Computed values

With PBEsol on rescaled r2SCAN geometries, we obtain for Ar trapped at a vacancy of Si in TiSi2 (Fddd) (remark: not checked against measurements; the small cell strains the interstitial, raising its energy) a log10 of the vacancies per host atom needed to trap half of the Ar (100 °C) of -69.7, a log10 of the vacancies per host atom needed to trap half of the Ar (400 °C) of -38.7 and a log10 of the vacancies per host atom needed to trap half of the Ar (800 °C) of -24.3.
With r2SCAN meta-GGA, we obtain for the V_Al–Ar complex in ScAl (Pm-3m, #221) (remark: not checked against measurements) a log10 of the vacancies per host atom needed to trap half of the Ar (100 °C) of -46.2, a log10 of the vacancies per host atom needed to trap half of the Ar (400 °C) of -26.1 and a log10 of the vacancies per host atom needed to trap half of the Ar (800 °C) of -16.8.